Computed values

Within r2SCAN shifted to the HSE06 gap, KSrYWO6 in F-43m is found to have an onset of direct absorption at 10 per μm of 4.66 eV, a direct absorption at 589 nm of 0.00 per μm and an efficiency of an ideal solar cell 0.5 μm thick by direct absorption of 0.0 %.
Within r2SCAN+rVV10 shifted to the HSE06 gap, cubic Fr₂LuInI₆ in Fm-3m is found to have an onset of direct absorption at 10 per μm of 4.01 eV, a direct absorption at 589 nm of 0.00 per μm and an efficiency of an ideal solar cell 0.5 μm thick by direct absorption of 3.7 %.
cubic RaPb₃Br₈ in Pm-3m was studied in r2SCAN+rVV10 shifted to the HSE06 gap, where its onset of direct absorption at 10 per μm equals 4.02 eV, its direct absorption at 589 nm equals 0.00 per μm and its efficiency of an ideal solar cell 0.5 μm thick by direct absorption equals 0.2 %.
Within r2SCAN shifted to the HSE06 gap, cubic BaBiF₇ in Pa-3 is found to have an onset of direct absorption at 10 per μm of 4.82 eV, a direct absorption at 589 nm of 0.00 per μm and an efficiency of an ideal solar cell 0.5 μm thick by direct absorption of 0.0 %.
Within r2SCAN shifted to the HSE06 gap with spin–orbit coupling, tetragonal CsAuBr₂F in I4/mmm is found to have an onset of direct absorption at 10 per μm of 0.39 eV and an efficiency of an ideal solar cell 0.5 μm thick by direct absorption of 8.4 %.
cubic Rb₂LiInF₆ in Fm-3m was studied in r2SCAN shifted to the HSE06 gap, where its onset of direct absorption at 10 per μm equals 8.33 eV, its direct absorption at 589 nm equals 0.00 per μm and its efficiency of an ideal solar cell 0.5 μm thick by direct absorption equals 0.0 %.
cubic CsMgAsO₄·6H₂O in F-43m was studied in r2SCAN shifted to the HSE06 gap, where its onset of direct absorption at 10 per μm equals 7.41 eV, its direct absorption at 589 nm equals 0.00 per μm and its efficiency of an ideal solar cell 0.5 μm thick by direct absorption equals 0.0 %.
cubic Cs₂CaGeBr₆ in Fm-3m was studied in r2SCAN+rVV10 shifted to the HSE06 gap, where its onset of direct absorption at 10 per μm equals 4.30 eV, its direct absorption at 589 nm equals 0.00 per μm and its efficiency of an ideal solar cell 0.5 μm thick by direct absorption equals 0.0 %.
cubic NaSr₄B₃N₆ in Im-3m was studied in r2SCAN shifted to the HSE06 gap, where its onset of direct absorption at 10 per μm equals 4.71 eV, its direct absorption at 589 nm equals 0.00 per μm and its efficiency of an ideal solar cell 0.5 μm thick by direct absorption equals 0.0 %.
Within r2SCAN+rVV10 shifted to the HSE06 gap, cubic Cs₂NaCmI₆ in Fm-3m is found to have an onset of direct absorption at 10 per μm of 5.05 eV, a direct absorption at 589 nm of 0.00 per μm and an efficiency of an ideal solar cell 0.5 μm thick by direct absorption of 0.0 %.
elpasolite Cs2NaYF6 in Fm-3m was studied in r2SCAN shifted to the HSE06 gap, where its onset of direct absorption at 10 per μm equals 10.20 eV, its direct absorption at 589 nm equals 0.00 per μm and its efficiency of an ideal solar cell 0.5 μm thick by direct absorption equals 0.0 %.
Within r2SCAN+rVV10 shifted to the HSE06 gap, cubic Cs₂CaSnCl₆ in Fm-3m is found to have an onset of direct absorption at 10 per μm of 4.68 eV, a direct absorption at 589 nm of 0.00 per μm and an efficiency of an ideal solar cell 0.5 μm thick by direct absorption of 0.0 %.